First-principles data

Hg1 Mn3 Se3 Te1 (P3m1, trigonal) by PET-OMat-S (machine-learned potential) (remark: not the ground state) → E_form -0.28 eV/atom
zirconium tungsten aluminum carbide (Zr3W2AlC2) (P3m1, trigonal) by PBEsol (remark: without LO-TO splitting) → maximum zone-center phonon frequency (no LO-TO splitting) 618 cm⁻¹
titanium tungsten silicide (TiWSi4) (F222, orthorhombic) by r²SCAN → E_form -0.40 eV/atom
Br1 C2 K1 N2 (C2/m, monoclinic) by PBEsol → transverse elastic wave velocity in the polycrystal 1.194 km/s, Debye temperature (elastic) 138.2 K
La3RuZn2 intermetallic (P4/mmm, tetragonal) by r²SCAN → D(E) averaged from about 0.2 eV below to about 0.2 eV above EF 0.993 states/eV per atom
titanium zirconium platinum selenide (TiZrPtSe6) (P312, trigonal) by rVV10 → lowest optical phonon frequency at Γ (imaginary shown as negative) -54.27 cm⁻¹
potassium manganese sulfide (KMnS2) (I-4m2, tetragonal) by PBEsol (remark: not the ground state) → average volume per atom 22.0 Å3/atom
Hf2 S4 Te2 Zr1 (P3m1, trigonal), under an applied pressure of 2 GPa by SCAN+rVV10 → average volume per atom 23.6 Å3/atom
MgZrIrIn (F-43m), -1.5% uniaxial strain along [110] by LDA → energy relative to the unstrained structure 1.593 meV per atom, σ (uniaxial, tension positive) -1.861 GPa
In2 Mg1 S3 Se1 (P1, triclinic), +1.2% uniaxial deformation along [100] by PBEsol → energy relative to the unstrained structure 0.236 meV per atom, σ (uniaxial, tension positive) 0.250 GPa
TiMnIr8 intermetallic (P4/m, tetragonal) by PET-OMat-S (machine-learned potential) → average volume per atom 14.4 Å3/atom
Br1 Cl3 Cs1 Mg1 Rb1 (I4mm, tetragonal), under biaxial strain of +3% in the (001) plane, other dimensions fixed by HSE06 → calculated lowest direct bandgap 5.645 eV, energy relative to the unstrained structure 7.526 meV per atom, average in-plane normal stress (+ tensile, − compressive) 1.137 GPa